DFT results

crystal	symmetry	theory	result
NbTiSe4	P2/m, No. 10	r²SCAN+rVV10	mean Ti Bader volume 9.6 Å^3; mean Nb Bader volume 13.3 Å^3; mean Se Bader volume 27.4 Å^3
TiTa5Mo6	Immm	r2SCAN	mean Ti Bader volume 10.2 Å^3; mean Ta Bader volume 15.7 Å^3; mean Mo Bader volume 18.2 Å^3
W3O13P2	P21/m, No. 11	r²SCAN+U	mean W Bader volume 9.4 Å^3; mean P Bader volume 2.8 Å^3; mean O Bader volume 15.6 Å^3
PtRh4Ni4	I4/mmm, No. 139	r2SCAN	mean Ni Bader volume 10.5 Å^3; mean Rh Bader volume 14.1 Å^3; mean Pt Bader volume 16.8 Å^3